Relaxed structures from a DFT study of interstitial O near the interface of amorphous Al2O3 on β-Ga2O3(-201)

They can include metastable forms and reference structures, such as a clean host or a free molecule. Learned potentials proposed many of the starting structures, and made any amorphous part.

A periodic cell (Al48Ga60O163, charge +2), relaxed in r2SCAN:
271
Lattice="10.5862 0 0 0.3246 10.5813 0 0 0 25.3893" pbc="T T T"
Al 0.467 9.938 0.041
Ga 5.959 8.686 0.138
Ga 3.674 6.662 0.229
Ga 7.825 0.15 0.432
Ga 9.876 2.257 0.358
Ga 1.692 4.234 0.463
O 3.381 4.86 0.818
O 5.445 6.943 0.782
O 7.608 9.072 1.026
O 0.983 2.666 1.082
O 0.404 5.514 1.076
O 4.762 9.962 1.098
O 9.587 0.473 1.179
O 3.881 1.919 1.236
O 6.196 4.024 1.156
O 8.386 6.132 1.157
O 6.648 1.442 1.254
O 2.599 7.703 1.276
O 10.484 8.494 1.305
O 1.844 10.433 1.311
O 8.791 3.392 1.389
Ga 6.452 5.879 2.02
Ga 4.337 3.761 2.086
Ga 2.07 1.601 2.236
Ga 1.032 7.19 2.247
Ga 8.687 8.021 2.188
Ga 3.204 9.28 2.169
Ga 5.058 0.796 2.425
Ga 7.26 2.898 2.486
Ga 9.366 4.95 2.483
Ga 10.832 10.113 2.635
O 4.93 5.313 3.124
O 7.111 7.361 3.145
O 2.752 3.215 3.154
O 3.307 0.387 3.291
O 5.495 2.527 3.329
O 9.883 6.715 3.256
O 7.652 4.637 3.354
O 2.064 6.032 3.417
O 4.279 8.189 3.405
O 1.479 8.833 3.403
O 0.618 1.077 3.486
O 9.249 9.444 3.453
O 6.451 10.253 3.495
O 8.317 1.763 3.591
O 10.507 3.924 3.557
Ga 3.773 6.5 3.951
Ga 5.978 8.535 4.008
Ga 1.644 4.361 4.058
Ga 7.784 0.1 4.154
Ga 9.998 2.263 4.15
Ga 3.169 0.525 5.149
Ga 9.733 6.879 5.127
Ga 5.357 2.648 5.186
Ga 7.536 4.766 5.205
Ga 1.355 8.96 5.244
O 4.872 0.959 5.706
O 9.24 5.204 5.726
O 0.826 7.283 5.733
O 3.041 9.438 5.742
O 7.051 3.081 5.751
O 2.022 1.719 5.934
O 4.203 3.846 5.924
O 1.464 4.494 5.918
O 6.383 5.965 5.928
O 3.645 6.613 5.853
O 8.585 8.047 5.943
O 5.845 8.712 5.885
O 7.664 0.255 5.992
O 9.837 2.391 5.994
O 10.759 10.169 5.972
Ga 2.643 3.257 6.936
Ga 4.828 5.388 6.925
Ga 1.874 6.237 6.937
Ga 7.032 7.48 6.947
Ga 4.074 8.352 6.917
Ga 0.472 1.136 6.971
Ga 8.082 2.022 7.005
Ga 10.258 4.145 6.98
Ga 9.207 9.584 6.979
Ga 6.231 10.473 6.956
O 5.258 7.134 7.95
O 9.28 0.78 8.009
O 6.523 1.434 8.001
O 0.887 2.9 7.966
O 8.71 3.558 8.035
O 3.076 5.026 7.955
O 0.33 5.657 8.002
O 2.505 7.778 7.953
O 7.438 9.213 7.974
O 4.691 9.884 7.964
O 1.5 0.066 8.204
O 3.67 2.183 8.159
O 5.867 4.331 8.203
O 8.052 6.407 8.229
O 10.237 8.522 8.219
Ga 3.205 0.497 8.727
Ga 5.35 2.646 8.71
Ga 7.55 4.744 8.819
Ga 9.752 6.843 8.784
Ga 1.353 8.959 8.76
Ga 0.759 3.049 9.81
Ga 2.913 5.175 9.807
Ga 5.135 7.296 9.8
Ga 7.341 9.321 9.825
Ga 9.148 0.933 9.858
O 0.256 1.386 10.409
O 2.448 3.487 10.365
O 4.611 5.626 10.356
O 6.831 7.66 10.42
O 8.996 9.831 10.421
O 6.135 10.512 10.547
O 3.068 0.636 10.586
O 5.213 2.735 10.567
O 10.221 4.281 10.594
O 3.965 8.453 10.596
O 1.22 9.111 10.624
O 8.011 2.138 10.715
O 7.436 4.833 10.723
O 1.798 6.365 10.653
O 9.633 7.011 10.653
Ga 6.4 1.435 11.521
Ga 1.31 0.288 11.607
Ga 3.486 2.388 11.574
Ga 8.763 3.694 11.642
Ga 5.587 4.603 11.587
Ga 4.59 9.97 11.611
Ga 0.251 5.811 11.675
Ga 7.864 6.636 11.724
Ga 2.427 7.896 11.652
Ga 10.053 8.757 11.654
O 4.666 1.114 12.644
O 1.983 1.805 12.623
O 4.018 3.999 12.556
O 10.669 10.306 12.63
O 6.271 3.121 12.729
O 6.279 6.044 12.679
O 8.502 8.184 12.673
O 2.85 9.626 12.656
O 7.464 0.466 12.81
O 9.767 2.583 12.825
O 9.16 5.473 12.765
O 0.679 7.576 12.776
O 5.657 8.912 12.833
O 1.266 4.71 12.867
O 3.446 6.875 12.939
Ga 9.166 0.925 13.336
O 7.465 3.429 13.312
Ga 0.863 3.011 13.396
Ga 7.338 9.369 13.406
Ga 2.931 5.194 13.45
Ga 5.151 7.268 13.467
Al 4.705 1.237 14.44
Al 2.819 9.775 14.42
Al 9.232 5.578 14.584
Al 0.596 7.714 14.585
O 4.473 10.191 14.943
O 6.307 1.682 15
O 0.273 6.054 15.13
O 1.33 0.288 15.165
O 9.078 0.997 15.179
O 0.858 2.945 15.235
Al 7.152 3.268 15.198
O 8.83 3.994 15.21
O 2.192 8.288 15.155
O 3.61 2.345 15.338
O 2.961 5.084 15.257
O 8.054 6.701 15.331
O 5.353 7.374 15.316
O 7.288 9.471 15.268
O 5.791 4.49 15.367
O 10.008 8.799 15.421
Al 1.985 1.742 15.971
Al 6.473 6.117 15.981
Al 7.281 0.617 16.107
Al 4.138 3.926 16.112
Al 9.842 2.853 16.235
Al 5.572 9.057 16.167
Al 10.513 10.419 16.165
Al 8.489 8.256 16.394
Al 1.465 5.227 16.452
O 7.806 2.497 16.825
Al 2.358 8.369 16.95
O 5.683 0.103 17.108
O 0.068 1.428 17.16
O 10.647 4.223 17.243
O 6.773 8.06 17.34
O 3.966 9.079 17.261
O 8.719 10.305 17.28
O 2.763 4.228 17.42
O 1.573 6.831 17.371
O 2.632 1.083 17.549
O 6.969 5.296 17.467
O 1.054 9.513 17.465
O 9.361 7.22 17.717
O 5.16 3.482 17.768
Al 4.115 0.158 17.916
Al 7.005 3.463 18.158
Al 1.095 0.493 18.281
Al 8.29 5.957 18.399
Al 0.384 7.441 18.701
Al 3.854 4.127 18.763
Al 7.772 0.424 18.863
Al 10.301 4.131 18.951
O 8.545 4.238 18.97
Al 6.627 8.225 19.122
O 6.734 1.89 19.174
O 10.721 5.786 19.587
O 4.404 0.459 19.663
O 4.187 5.583 19.681
O 2.087 7.927 19.661
O 4.924 8.342 19.713
O 7.526 6.794 19.75
O 7.55 9.572 19.762
O 9.146 0.67 19.93
O 0.499 2.876 19.889
O 10.291 8.62 19.941
O 1.144 0.199 19.955
O 3.505 2.943 20.027
Al 3.602 7.19 20.137
Al 5.247 2.072 20.267
Al 4.445 9.725 20.8
Al 1.97 3.079 20.86
O 5.848 3.728 20.936
Al 1.253 9.127 20.894
Al 10.566 1.291 20.954
Al 9.042 9.575 20.962
Al 5.044 5.309 21.343
Al 0.342 5.83 21.34
Al 7.999 6.491 21.431
O 1.681 4.673 21.692
O 4.092 6.871 21.818
O 2.934 9.455 21.768
O 9.256 5.238 21.851
O 10.615 10.241 21.942
O 5.43 1.482 21.962
O 1.575 1.824 21.982
O 0.901 7.358 22.008
O 8.664 8.026 21.973
O 6.412 6.244 22.09
O 5.569 9.32 22.085
O 9.498 2.207 22.229
O 8.155 10.568 22.32
O 4.304 4.391 22.743
Al 6.169 0.076 22.759
Al 5.628 3.133 22.762
Al 5.485 7.651 22.844
Al 8.9 3.738 22.909
Al 2.675 4.764 23.193
Al 9.265 0.65 23.252
O 7.203 3.704 23.49
Al 3.113 9.424 23.572
Al 1.749 1.726 23.714
Al 8.635 8.264 23.737
Al 0.991 7.38 23.754
O 6.919 7.959 24.007
O 3.067 0.541 24.11
O 2.076 3.414 24.165
O 2.216 6.15 24.21
O 4.278 8.178 24.194
O 9.882 7.023 24.254
O 1.532 8.966 24.261
O 0.237 1.032 24.363
O 5.286 2.41 24.403
O 9.769 4.131 24.412
O 9.418 9.722 24.408
O 6.211 10.502 24.507
O 8.264 1.664 24.668
Al 4.498 0.97 25.162
Al 6.831 2.884 25.163
Al 9.591 5.638 25.31

A periodic cell (Al48Ga60O163, charge +1, net moment 1 μB), relaxed in r2SCAN:
271
Lattice="10.5862 0 0 0.3246 10.5813 0 0 0 25.3893" pbc="T T T"
Al 0.464 9.932 0.035
Ga 5.961 8.678 0.129
Ga 3.675 6.655 0.228
Ga 7.82 0.143 0.423
Ga 9.873 2.251 0.354
Ga 1.69 4.228 0.457
O 3.377 4.853 0.819
O 5.443 6.937 0.781
O 7.606 9.067 1.025
O 0.98 2.661 1.081
O 0.402 5.509 1.073
O 4.761 9.952 1.098
O 9.584 0.466 1.175
O 3.878 1.911 1.233
O 6.194 4.018 1.156
O 8.386 6.126 1.155
O 6.644 1.435 1.251
O 2.598 7.694 1.276
O 10.482 8.487 1.304
O 1.842 10.426 1.309
O 8.79 3.385 1.389
Ga 6.445 5.875 2.02
Ga 4.334 3.754 2.085
Ga 2.068 1.593 2.231
Ga 1.03 7.183 2.244
Ga 8.682 8.015 2.183
Ga 3.204 9.272 2.163
Ga 5.055 0.786 2.419
Ga 7.257 2.891 2.48
Ga 9.362 4.942 2.479
Ga 10.829 10.104 2.629
O 4.928 5.302 3.127
O 7.111 7.351 3.147
O 2.751 3.205 3.154
O 3.303 0.378 3.288
O 5.492 2.517 3.326
O 9.881 6.707 3.254
O 7.651 4.628 3.353
O 2.062 6.024 3.416
O 4.277 8.18 3.405
O 1.475 8.825 3.402
O 0.614 1.069 3.481
O 9.246 9.436 3.451
O 6.446 10.245 3.495
O 8.313 1.754 3.587
O 10.505 3.917 3.555
Ga 3.771 6.49 3.949
Ga 5.976 8.526 4.005
Ga 7.781 0.091 4.149
Ga 9.995 2.255 4.145
Ga 1.642 4.352 4.055
Ga 3.163 0.519 5.145
Ga 9.729 6.873 5.125
Ga 5.351 2.641 5.183
Ga 7.531 4.76 5.203
Ga 1.35 8.953 5.242
O 4.868 0.951 5.701
O 7.047 3.074 5.745
O 9.236 5.198 5.722
O 0.823 7.275 5.731
O 3.037 9.43 5.738
O 2.016 1.714 5.928
O 4.198 3.839 5.923
O 1.462 4.488 5.915
O 6.38 5.958 5.928
O 3.642 6.605 5.852
O 8.581 8.039 5.943
O 5.841 8.704 5.884
O 7.659 0.246 5.987
O 9.831 2.384 5.989
O 10.753 10.162 5.967
Ga 2.638 3.249 6.935
Ga 4.825 5.379 6.927
Ga 1.871 6.229 6.938
Ga 7.029 7.471 6.949
Ga 4.071 8.344 6.916
Ga 0.466 1.129 6.968
Ga 8.075 2.016 7.003
Ga 10.252 4.138 6.978
Ga 9.202 9.577 6.978
Ga 6.227 10.465 6.953
O 2.501 7.772 7.949
O 9.275 0.772 8.004
O 6.516 1.428 7.993
O 0.879 2.893 7.961
O 8.704 3.552 8.029
O 3.074 5.019 7.957
O 0.325 5.65 7.998
O 5.255 7.126 7.951
O 7.434 9.206 7.974
O 4.686 9.878 7.96
O 3.666 2.172 8.147
O 1.499 0.054 8.19
O 5.868 4.32 8.198
O 8.049 6.396 8.228
O 10.236 8.512 8.211
Ga 3.199 0.49 8.725
Ga 5.343 2.638 8.711
Ga 7.547 4.734 8.831
Ga 9.748 6.835 8.784
Ga 1.349 8.952 8.758
Ga 0.747 3.042 9.809
Ga 2.918 5.16 9.816
Ga 5.135 7.283 9.805
Ga 7.336 9.318 9.828
Ga 9.146 0.925 9.857
O 0.26 1.369 10.39
O 2.437 3.473 10.352
O 4.618 5.611 10.358
O 6.832 7.653 10.417
O 8.999 9.819 10.411
O 6.136 10.512 10.549
O 3.062 0.624 10.58
O 5.196 2.723 10.558
O 10.209 4.274 10.592
O 9.635 7.004 10.65
O 3.967 8.445 10.597
O 1.22 9.1 10.619
O 8.011 2.133 10.701
O 7.435 4.83 10.727
O 1.8 6.355 10.653
Ga 6.399 1.445 11.529
Ga 1.308 0.284 11.603
Ga 3.484 2.39 11.574
Ga 5.578 4.587 11.616
Ga 4.59 9.971 11.61
Ga 8.756 3.679 11.661
Ga 0.248 5.8 11.672
Ga 7.861 6.625 11.724
Ga 2.426 7.89 11.651
Ga 10.052 8.749 11.653
O 3.995 3.998 12.544
O 4.657 1.102 12.64
O 1.986 1.795 12.619
O 10.669 10.297 12.624
O 6.279 3.1 12.703
O 6.275 6.043 12.685
O 8.499 8.178 12.667
O 2.846 9.618 12.653
O 7.474 0.456 12.8
O 9.793 2.564 12.805
O 9.16 5.475 12.764
O 0.677 7.573 12.775
O 5.658 8.908 12.83
O 1.255 4.708 12.87
O 3.442 6.873 12.941
Ga 9.17 0.925 13.331
O 7.489 3.414 13.295
Ga 0.869 3.003 13.394
Ga 2.926 5.186 13.446
Ga 7.34 9.366 13.404
Ga 5.146 7.268 13.467
Al 4.702 1.233 14.433
Al 2.816 9.774 14.417
Al 9.234 5.574 14.581
Al 0.594 7.713 14.584
O 4.47 10.186 14.939
O 6.305 1.674 14.986
O 0.271 6.055 15.13
O 1.329 0.29 15.159
O 9.081 0.995 15.173
O 0.86 2.945 15.235
Al 7.154 3.264 15.158
O 8.836 3.991 15.2
O 2.189 8.288 15.154
O 3.608 2.341 15.335
O 5.79 4.484 15.345
O 2.961 5.083 15.255
O 8.052 6.697 15.324
O 5.353 7.371 15.316
O 7.288 9.469 15.265
O 10.004 8.797 15.419
Al 1.984 1.741 15.97
Al 6.471 6.1 15.96
Al 7.275 0.624 16.107
Al 4.142 3.923 16.108
Al 9.837 2.853 16.23
Al 5.571 9.056 16.166
Al 10.508 10.419 16.164
Al 8.483 8.253 16.39
Al 1.463 5.222 16.451
O 7.8 2.495 16.805
Al 2.355 8.368 16.95
O 5.675 0.105 17.097
O 0.065 1.428 17.158
O 10.641 4.223 17.24
O 6.775 8.07 17.34
O 3.964 9.076 17.26
O 8.715 10.312 17.278
O 2.753 4.222 17.417
O 1.57 6.83 17.369
O 2.629 1.08 17.547
O 6.962 5.296 17.455
O 1.052 9.513 17.457
O 5.15 3.487 17.749
O 9.356 7.215 17.711
Al 4.112 0.156 17.914
Al 6.994 3.452 18.14
Al 1.091 0.489 18.28
Al 8.282 5.951 18.388
Al 0.378 7.439 18.699
Al 3.85 4.123 18.754
Al 7.77 0.433 18.867
Al 10.294 4.128 18.947
O 8.538 4.235 18.959
Al 6.63 8.226 19.12
O 6.729 1.891 19.162
O 10.719 5.782 19.584
O 4.405 0.454 19.66
O 4.185 5.577 19.677
O 7.526 6.791 19.743
O 2.093 7.924 19.657
O 4.927 8.337 19.713
O 7.55 9.573 19.76
O 9.149 0.662 19.926
O 0.497 2.874 19.885
O 10.298 8.619 19.934
O 1.155 0.195 19.952
O 3.507 2.939 20.019
Al 3.605 7.185 20.135
Al 5.258 2.07 20.261
Al 4.444 9.722 20.798
Al 10.568 1.282 20.948
Al 1.972 3.071 20.853
O 5.849 3.725 20.938
Al 1.254 9.127 20.881
Al 9.051 9.57 20.951
Al 5.044 5.301 21.339
Al 0.343 5.824 21.336
Al 8 6.484 21.423
O 1.682 4.665 21.688
O 9.257 5.229 21.846
O 4.093 6.864 21.816
O 2.936 9.448 21.767
O 10.62 10.236 21.94
O 5.434 1.476 21.957
O 1.582 1.82 21.978
O 0.903 7.345 22.008
O 8.668 8.017 21.964
O 6.414 6.239 22.081
O 5.569 9.315 22.084
O 9.5 2.2 22.229
O 8.157 10.555 22.318
O 4.304 4.389 22.744
Al 6.172 0.07 22.757
Al 5.628 3.128 22.758
Al 5.488 7.644 22.839
Al 8.902 3.729 22.905
Al 9.267 0.645 23.243
Al 2.674 4.759 23.189
O 7.205 3.703 23.488
Al 3.114 9.418 23.568
Al 1.749 1.72 23.708
Al 0.991 7.373 23.749
Al 8.633 8.261 23.725
O 6.92 7.949 24.003
O 3.068 0.535 24.108
O 2.075 3.408 24.162
O 2.214 6.142 24.211
O 4.278 8.171 24.191
O 9.881 7.02 24.252
O 1.533 8.959 24.261
O 0.239 1.026 24.362
O 5.285 2.411 24.398
O 9.77 4.128 24.409
O 9.419 9.716 24.404
O 6.211 10.493 24.505
O 8.263 1.659 24.666
Al 4.503 0.971 25.153
Al 6.827 2.881 25.155
Al 9.589 5.635 25.306

A periodic cell (Al48Ga60O163, charge -1, net moment 1 μB), relaxed in r2SCAN:
271
Lattice="10.5862 0 0 0.3246 10.5813 0 0 0 25.3893" pbc="T T T"
Al 0.458 9.938 0.025
Ga 5.963 8.684 0.119
Ga 3.672 6.663 0.211
Ga 9.876 2.263 0.345
Ga 7.826 0.146 0.418
Ga 1.69 4.243 0.443
O 3.377 4.862 0.832
O 5.443 6.942 0.787
O 7.6 9.078 1.035
O 0.985 2.677 1.09
O 0.395 5.52 1.078
O 4.764 9.954 1.11
O 9.589 0.47 1.181
O 3.882 1.915 1.242
O 6.205 4.019 1.163
O 8.386 6.134 1.166
O 6.647 1.433 1.27
O 2.608 7.694 1.287
O 10.488 8.493 1.312
O 1.848 10.43 1.315
O 8.815 3.385 1.421
Ga 6.455 5.885 2.021
Ga 4.34 3.763 2.091
Ga 2.078 1.603 2.232
Ga 1.04 7.187 2.249
Ga 8.69 8.026 2.183
Ga 3.214 9.276 2.169
Ga 5.071 0.791 2.422
Ga 7.272 2.896 2.486
Ga 9.384 4.946 2.483
Ga 10.843 10.112 2.628
O 4.943 5.308 3.133
O 2.767 3.209 3.169
O 7.121 7.36 3.155
O 3.318 0.385 3.301
O 5.506 2.525 3.34
O 9.896 6.716 3.262
O 7.668 4.638 3.363
O 2.078 6.028 3.428
O 4.291 8.184 3.417
O 1.49 8.832 3.41
O 0.631 1.077 3.487
O 9.259 9.445 3.453
O 6.459 10.251 3.511
O 8.331 1.761 3.6
O 10.528 3.927 3.571
Ga 3.788 6.494 3.963
Ga 5.99 8.532 4.02
Ga 1.665 4.356 4.078
Ga 7.797 0.098 4.161
Ga 10.013 2.263 4.154
Ga 9.759 6.886 5.138
Ga 3.197 0.522 5.162
Ga 5.383 2.649 5.202
Ga 7.566 4.771 5.215
Ga 1.384 8.956 5.255
O 4.902 0.956 5.713
O 7.084 3.081 5.747
O 9.276 5.206 5.724
O 0.862 7.273 5.734
O 3.076 9.427 5.744
O 4.229 3.844 5.942
O 1.502 4.487 5.939
O 6.414 5.966 5.946
O 3.674 6.603 5.867
O 8.61 8.063 5.941
O 5.867 8.706 5.898
O 7.69 0.261 5.997
O 2.066 1.72 5.963
O 9.881 2.393 5.998
O 10.794 10.173 5.973
Ga 4.107 8.349 6.945
Ga 0.509 1.135 6.995
Ga 8.113 2.029 7.017
Ga 2.688 3.251 6.986
Ga 10.3 4.144 6.992
Ga 4.861 5.382 6.955
Ga 1.908 6.233 6.963
Ga 7.061 7.493 6.967
Ga 9.239 9.592 6.995
Ga 6.261 10.484 6.98
O 9.321 0.78 7.999
O 6.549 1.45 8.001
O 0.93 2.901 8
O 8.742 3.576 8.006
O 3.114 5.021 7.991
O 0.36 5.659 8.005
O 5.288 7.123 7.981
O 2.539 7.777 7.955
O 7.466 9.232 7.986
O 4.721 9.888 7.973
O 1.558 0.054 8.201
O 3.738 2.183 8.203
O 5.908 4.314 8.203
O 8.105 6.422 8.199
O 10.297 8.508 8.19
Ga 3.251 0.5 8.772
Ga 5.412 2.646 8.806
Ga 7.59 4.764 8.803
Ga 9.791 6.85 8.801
Ga 1.396 8.957 8.782
Ga 9.187 0.915 9.867
Ga 0.802 3.035 9.868
Ga 2.982 5.149 9.868
Ga 5.192 7.253 9.858
Ga 7.358 9.376 9.862
O 9.081 9.777 10.345
O 0.31 1.343 10.381
O 2.509 3.461 10.405
O 4.681 5.579 10.415
O 6.889 7.687 10.402
O 3.121 0.616 10.618
O 8.016 2.133 10.59
O 10.239 4.239 10.642
O 4.02 8.417 10.642
O 1.281 9.077 10.63
O 6.169 10.579 10.575
O 5.287 2.793 10.661
O 7.496 4.908 10.656
O 1.841 6.336 10.673
O 9.69 6.989 10.659
Ga 1.368 0.261 11.605
Ga 8.662 3.661 11.647
Ga 4.657 9.975 11.646
Ga 6.477 1.521 11.653
Ga 3.534 2.421 11.698
Ga 5.681 4.542 11.696
Ga 0.277 5.764 11.709
Ga 7.913 6.643 11.71
Ga 2.482 7.85 11.702
Ga 10.092 8.742 11.662
O 7.633 0.329 12.613
O 1.961 1.805 12.594
O 10.734 10.278 12.614
O 4.727 1.18 12.68
O 6.926 3.329 12.707
O 4.12 3.98 12.722
O 6.336 6.085 12.654
O 8.547 8.173 12.669
O 2.901 9.603 12.671
O 9.701 2.561 12.793
O 9.143 5.432 12.782
O 0.722 7.542 12.773
O 1.32 4.677 12.886
O 5.697 8.895 12.854
O 3.475 6.807 13.022
Ga 9.221 0.883 13.333
Ga 0.808 2.988 13.366
Ga 7.375 9.359 13.447
Ga 5.194 7.232 13.54
Ga 2.948 5.139 13.605
Al 2.83 9.752 14.439
Al 4.707 1.256 14.523
Al 6.823 3.731 14.46
Al 9.174 5.512 14.627
Al 0.621 7.667 14.584
O 6.492 0.938 14.658
O 8.513 3.896 14.998
O 4.453 10.186 14.979
O 1.271 0.203 15.141
O 5.695 4.989 15.118
O 0.241 6.009 15.082
O 9.133 0.922 15.169
O 3.33 2.26 15.217
O 5.674 2.671 15.206
O 0.648 2.865 15.171
O 2.221 8.243 15.153
O 5.315 7.483 15.349
O 7.356 9.306 15.307
O 8.067 6.673 15.392
O 10.054 8.747 15.4
O 2.85 4.904 15.46
Al 4.317 3.774 15.817
Al 1.805 1.701 15.967
Al 7.408 0.56 16.12
Al 9.6 2.742 16.124
Al 6.462 6.268 16.158
Al 5.563 9.092 16.155
Al 10.568 10.347 16.157
Al 8.543 8.236 16.401
Al 1.271 5.217 16.503
O 8 2.195 17.003
O 10.264 4.283 16.997
Al 2.369 8.358 16.957
O 5.72 0.08 17.12
O 0.131 1.409 17.116
O 1.498 6.866 17.328
O 6.704 7.901 17.342
O 3.966 9.084 17.293
O 8.764 10.146 17.267
O 2.624 1.07 17.533
O 4.626 3.721 17.523
O 7.052 5.123 17.473
O 1.071 9.496 17.469
O 9.352 7.206 17.716
Al 4.115 0.173 17.908
O 1.862 4.329 18.071
Al 7.307 3.385 18.161
Al 1.105 0.479 18.286
Al 8.417 5.834 18.417
Al 10.609 4.115 18.746
Al 3.495 4.201 18.703
Al 0.353 7.483 18.699
Al 7.738 0.483 18.805
O 8.728 4.152 19.013
O 6.601 1.973 19.104
Al 6.636 8.163 19.114
O 10.658 5.817 19.546
O 2.093 7.948 19.64
O 4.38 0.46 19.661
O 4.087 5.57 19.691
O 7.549 6.724 19.711
O 4.937 8.307 19.74
O 7.511 9.574 19.693
O 9.059 0.685 19.913
O 0.477 2.816 19.878
O 10.292 8.623 19.932
O 1.132 0.197 19.956
O 3.483 2.962 20.014
Al 3.575 7.19 20.146
Al 5.189 2.138 20.247
Al 1.939 3.032 20.839
Al 1.22 9.147 20.845
Al 4.428 9.718 20.779
Al 10.475 1.299 20.877
Al 9.033 9.6 20.866
O 5.833 3.745 20.981
Al 4.998 5.301 21.319
Al 0.301 5.811 21.287
Al 7.984 6.478 21.403
O 1.636 4.643 21.67
O 4.059 6.869 21.834
O 2.916 9.444 21.759
O 9.232 5.24 21.873
O 8.631 8.026 21.926
O 10.585 10.254 21.924
O 5.405 1.498 21.952
O 1.576 1.806 21.986
O 0.89 7.306 22.002
O 6.384 6.257 22.053
O 5.527 9.332 22.1
O 9.478 2.21 22.249
O 8.129 10.537 22.333
Al 6.143 0.09 22.743
Al 5.608 3.15 22.755
O 4.275 4.407 22.761
Al 5.47 7.646 22.823
Al 8.888 3.739 22.902
Al 9.257 0.643 23.211
Al 2.631 4.761 23.159
O 7.19 3.715 23.506
Al 3.1 9.414 23.548
Al 1.736 1.719 23.697
Al 0.969 7.366 23.727
Al 8.614 8.294 23.671
O 6.907 7.956 23.996
O 3.051 0.528 24.12
O 2.058 3.411 24.161
O 2.184 6.128 24.224
O 9.856 7.044 24.25
O 4.261 8.165 24.201
O 1.52 8.951 24.256
O 0.231 1.028 24.372
O 5.269 2.418 24.405
O 9.75 4.136 24.426
O 9.408 9.726 24.408
O 6.195 10.502 24.505
O 8.251 1.673 24.686
Al 4.489 0.974 25.15
Al 6.815 2.883 25.147
Al 9.581 5.657 25.3
